First-principles data

[DFT (r2SCAN)] NbSeCl [R3m], gap: own, wavelength: 589, thickness: 500: birefringence at 589 nm = 1.971
[an independent-particle absorption spectrum (r2SCAN, shifted to HSE06's gap)] Ba3(BO3)As [P63/mmc]: birefringence at 589 nm = 0.006, refractive index at 589 nm = 2.42, calculated height of the onset of absorption above the band gap = 0.33 eV
[an independent-particle absorption spectrum (r2SCAN+rVV10, shifted to HSE06's gap)] wurtzstannite copper zinc tin sulfide: birefringence at 589 nm = 0.263, refractive index at 589 nm = 2.92, calculated height of the onset of absorption above the band gap = 0.07 eV; vs experiment: Cu2ZnSnS4 (I-4): refractive index 1.912 (at 193.7 nm, 300 K, spectroscopic ellipsometry)
[an independent-particle absorption spectrum (r2SCAN+rVV10, shifted to HSE06's gap)] Au2CuK3As2 [C2/m]: birefringence at 589 nm = 1.129, refractive index at 589 nm = 3.71, calculated height of the onset of absorption above the band gap = 0.07 eV
[an independent-particle absorption spectrum (r2SCAN, shifted to HSE06's gap)] InAlSiS4 [Fdd2]: birefringence at 589 nm = 0.085, refractive index at 589 nm = 2.42, calculated height of the onset of absorption above the band gap = 0.63 eV
[DFT (r2SCAN)] Cs2InBiH2 [Imm2], gap: own, wavelength: 589, thickness: 500: birefringence at 589 nm = 1.342
[an independent-particle absorption spectrum (r2SCAN+rVV10, shifted to HSE06's gap)] cesium tetrabromopalladate(II) (Cs2PdBr4) [P4/mmm]: birefringence at 589 nm = 0.252, refractive index at 589 nm = 1.82, calculated height of the onset of absorption above the band gap = 0.75 eV
[an independent-particle absorption spectrum (r2SCAN+rVV10, shifted to HSE06's gap)] HgBaO2 [R-3m]: birefringence at 589 nm = 0.324, refractive index at 589 nm = 1.95, calculated height of the onset of absorption above the band gap = 0.08 eV
[an independent-particle absorption spectrum (r2SCAN, shifted to HSE06's gap)] stannous oxide (SnO) [Fm-3]: birefringence at 589 nm = 0.000, refractive index at 589 nm = 1.88, calculated height of the onset of absorption above the band gap = 0.11 eV; vs experiment: SnO (P4/nmm): refractive index 2.78 (at 589 nm)
[an independent-particle absorption spectrum (r2SCAN, shifted to HSE06's gap)] double perovskite MoMgBa2O6: birefringence at 589 nm = 0.000, refractive index at 589 nm = 2.29, calculated height of the onset of absorption above the band gap = 0.32 eV
[an independent-particle absorption spectrum (r2SCAN+rVV10, shifted to HSE06's gap)] WCd2S4Cl2 [C222]: birefringence at 589 nm = 0.190, refractive index at 589 nm = 2.53, calculated height of the onset of absorption above the band gap = 0.56 eV
[an independent-particle absorption spectrum (r2SCAN+rVV10, shifted to HSE06's gap)] TcSO6F [P21/c]: birefringence at 589 nm = 0.328, refractive index at 589 nm = 1.99, calculated height of the onset of absorption above the band gap = 0.05 eV
[an independent-particle absorption spectrum (r2SCAN+rVV10, shifted to HSE06's gap)] NiK2P2 [Cmcm]: birefringence at 589 nm = 1.407, refractive index at 589 nm = 3.42, calculated height of the onset of absorption above the band gap = 0.28 eV
[an independent-particle absorption spectrum (r2SCAN, shifted to HSE06's gap)] ordered In1.5Al0.5F3 [Pnnm]: birefringence at 589 nm = 5.074, calculated height of the onset of absorption above the band gap = 0.13 eV
[an independent-particle absorption spectrum (r2SCAN+rVV10, shifted to HSE06's gap)] gallium(II) selenide (GaSe) [C2/m]: birefringence at 589 nm = 0.123, refractive index at 589 nm = 2.94, calculated height of the onset of absorption above the band gap = 0.18 eV; vs experiment: GaSe (P-6m2): size of the birefringence 0.34; GaSe (phase not stated): refractive index 2.6 (mid-infrared)
[an independent-particle absorption spectrum (r2SCAN, shifted to HSE06's gap)] tritin octafluoride (Sn3F8) [C2/m]: birefringence at 589 nm = 0.048, refractive index at 589 nm = 1.70, calculated height of the onset of absorption above the band gap = 0.23 eV
[an independent-particle absorption spectrum (r2SCAN, shifted to HSE06's gap)] HfAc2CaS6 [P2_1/c]: birefringence at 589 nm = 0.057, refractive index at 589 nm = 2.57, calculated height of the onset of absorption above the band gap = 0.16 eV
[an independent-particle absorption spectrum (r2SCAN+rVV10, shifted to HSE06's gap)] KSi2P3 [C2/c]: birefringence at 589 nm = 0.029, refractive index at 589 nm = 3.06, calculated height of the onset of absorption above the band gap = 0.78 eV
[an independent-particle absorption spectrum (r2SCAN+rVV10, shifted to HSE06's gap)] KInZrBr6 [R3]: birefringence at 589 nm = 0.073, refractive index at 589 nm = 2.20, calculated height of the onset of absorption above the band gap = 0.18 eV
[an independent-particle absorption spectrum (r2SCAN+rVV10, shifted to HSE06's gap)] RaTeI [P4bm]: birefringence at 589 nm = 0.103, refractive index at 589 nm = 2.25, calculated height of the onset of absorption above the band gap = 0.06 eV
[an independent-particle absorption spectrum (r2SCAN+rVV10, shifted to HSE06's gap)] Cs2Te3 [Cmc2_1]: birefringence at 589 nm = 1.437, refractive index at 589 nm = 3.30, calculated height of the onset of absorption above the band gap = 0.10 eV
[an independent-particle absorption spectrum (r2SCAN+rVV10, shifted to HSE06's gap)] CdCuCsI6 [P2]: birefringence at 589 nm = 0.330, calculated height of the onset of absorption above the band gap = 0.03 eV
[an independent-particle absorption spectrum (r2SCAN, shifted to HSE06's gap)] titanium(IV) oxysulfate (TiO(SO4)) [Pnma]: birefringence at 589 nm = 0.161, refractive index at 589 nm = 1.92, calculated height of the onset of absorption above the band gap = 0.02 eV
[DFT (r2SCAN)] rhombohedral sodium hexafluoroarsenate, gap: own, wavelength: 589, thickness: 500: birefringence at 589 nm = 0.000, Abbe number = 77.6
[an independent-particle absorption spectrum (r2SCAN, shifted to HSE06's gap)] CsAgSnF6 [P312]: birefringence at 589 nm = 0.009, refractive index at 589 nm = 1.43, calculated height of the onset of absorption above the band gap = 1.13 eV
[an independent-particle absorption spectrum (r2SCAN+rVV10, shifted to HSE06's gap)] tin(II) selenide (SnSe) [Cmc2_1]: birefringence at 589 nm = 0.175, refractive index at 589 nm = 5.17, calculated height of the onset of absorption above the band gap = 0.16 eV; vs experiment: SnSe (Pnma): refractive index 3.595 (long-wavelength limit, n infinity)
[an independent-particle absorption spectrum (r2SCAN+rVV10, shifted to HSE06's gap)] calcium metaborate(I): birefringence at 589 nm = 0.107, refractive index at 589 nm = 1.65, calculated height of the onset of absorption above the band gap = 0.25 eV
[an independent-particle absorption spectrum (r2SCAN, shifted to HSE06's gap)] Na4Sn4(C2O4)3F6 [P-1]: birefringence at 589 nm = 0.362, refractive index at 589 nm = 1.83, calculated height of the onset of absorption above the band gap = 0.15 eV
[an independent-particle absorption spectrum (r2SCAN, shifted to HSE06's gap)] orthorhombic silicon diphosphide [Pnma]: birefringence at 589 nm = 0.382, refractive index at 589 nm = 3.15, calculated height of the onset of absorption above the band gap = 0.26 eV
[an independent-particle absorption spectrum (r2SCAN+rVV10, shifted to HSE06's gap)] CsSb3Te2 [P-3m1]: birefringence at 589 nm = 2.202, refractive index at 589 nm = 4.67, calculated height of the onset of absorption above the band gap = 0.00 eV
[an independent-particle absorption spectrum (r2SCAN, shifted to HSE06's gap)] triclinic silver dimolybdate: birefringence at 589 nm = 0.132, refractive index at 589 nm = 2.50, calculated height of the onset of absorption above the band gap = 0.10 eV
[an independent-particle absorption spectrum (r2SCAN, shifted to HSE06's gap)] ordered Cs0.5Rb0.5Br3 [P2_1/m]: birefringence at 589 nm = 0.811, refractive index at 589 nm = 2.14, calculated height of the onset of absorption above the band gap = 0.06 eV